Computed values

Task: estimate the PBEsol result for hexagonal Ni<sub>2</sub>SnSb [P-6m2].
Answer: E<sub>form</sub> -0.3 eV per atom

Task: estimate the HSE06 result for tetragonal La<sub>5</sub>YAu<sub>4</sub>Hg<sub>2</sub> [I4mm].
Answer: E<sub>form</sub> -0.7 eV per atom

Task: estimate the AM05 result for orthorhombic HfTa<sub>2</sub>W<sub>3</sub> [Amm2] (remark: doubtful: it includes the strain energy of another functional's geometry).
Answer: E<sub>form</sub> 0.0 eV per atom

Q: What does SevenNet-l3i5 (machine-learned potential) give for ZrTiSi2 [Amm2]?
A: The E<sub>form</sub> is -0.8 eV per atom.

Task: estimate the PET-OMat-S (machine-learned potential) result for rhombohedral CoPt [R-3m].
Answer: E<sub>form</sub> 0.0 eV per atom
When CoPt (P4/mmm) is measured, the formation enthalpy is -26.8 kJ/mol (ordered).

Task: estimate the rVV10 result for tetragonal RhIr<sub>2</sub>Mg<sub>3</sub> [P4/mmm].
Answer: E<sub>form</sub> -0.4 eV per atom

Q: What does r2SCAN give for tetragonal Ag<sub>2</sub>ZnSe<sub>4</sub> [I4<sub>1</sub>/a]?
A: The E<sub>form</sub> is -0.1 eV per atom.

Q: What does HSE06 give for rhombohedral RbSbTe<sub>2</sub> [R-3m]?
A: The E<sub>form</sub> is -0.6 eV per atom.

Q: What does RPA@r²SCAN give for InB2AlN4 [I-4]?
A: The E<sub>form</sub> is -0.7 eV per atom.

Task: estimate the PET-OMAD-S (machine-learned potential) result for tetragonal AlGa<sub>2</sub>Ge [P4/mmm].
Answer: E<sub>form</sub> 0.1 eV per atom

Q: What does HSE06 give for orthorhombic Al<sub>2</sub>Ga<sub>2</sub>NAs<sub>3</sub> [Pmm2]?
A: The E<sub>form</sub> is -0.4 eV per atom.

Q: What does SevenNet-0 (machine-learned potential) give for rhombohedral RbGaC<sub>2</sub>O<sub>6</sub> [R-3]?
A: The E<sub>form</sub> is -1.7 eV per atom.

Task: estimate the PET-OMat-S (machine-learned potential) result for HfRh2Al [Fm-3m].
Answer: E<sub>form</sub> -1.0 eV per atom

Q: What does LDA give for orthorhombic Ni<sub>4</sub>CuAgAl<sub>2</sub> [Cmmm] (remark: doubtful: it includes the strain energy of another functional's geometry)?
A: The E<sub>form</sub> is -0.3 eV per atom.

Q: What does PET-OMat-S (machine-learned potential) give for rhombohedral GaAlAsSb [R3m]?
A: The E<sub>form</sub> is -0.2 eV per atom.

Task: estimate the PBEsol result for tetragonal BaMgPt<sub>2</sub>Zn [I-4m2].
Answer: E<sub>form</sub> -0.7 eV per atom